Computed values

Q: What does r2SCAN give for interstitial H near the GeO₂/Ge(111) interface (z = 5.8 Å into a-GeO₂ (z = 0 at interface 1), nearest bonded atoms 1 O at q = +1 and 1 O at q = -1) (remark: one site in one model; shallow levels aren't counted; includes a wider rearrangement of the stack; its depth differs with its charge)?
A: The stable charge across the gap of Ge is 1 e.